Simulation summary

According to r2SCAN+rVV10, the reaction Ga-O + HF → Ga-F + H-O of one molecule with one Ga-O bond in InGaZnO4 (amorphous) (at one 1.9 Å bond picked as typical, with the attacked Ga bonded to 5 O, and the leaving O to 1 Ga and 3 In at angles of 95°, 97° and 134° to the bond, in the product) (remark: a learned potential made the glass; other bonds change too; the molecule falls apart with no barrier; the attacked bond doesn't fully break) has a distance from the attacked Ga to the leaving O of 2.01 Å, a distance from the attacked Ga to the molecule's F of 2.07 Å, a distance from the molecule's F to the transferred H of 3.41 Å and a distance from the leaving O to the transferred H of 1.02 Å.

According to r2SCAN+rVV10, the reaction Ga-O + H2O → Ga-OH + H-O of one molecule with one Ga-O bond in Ga2O3 (amorphous) (at one 1.79 Å bond picked for a low product, with the attacked Ga bonded to 4 O, and the leaving O to 2 Ga at an angle of 103° to the bond, in the product) (remark: a learned potential made the glass; other bonds change too; the attacked bond doesn't fully break) has a distance from the attacked Ga to the leaving O of 1.99 Å, a distance from the attacked Ga to the molecule's O of 1.93 Å, a distance from the molecule's O to the transferred H of 3.57 Å and a distance from the leaving O to the transferred H of 0.98 Å.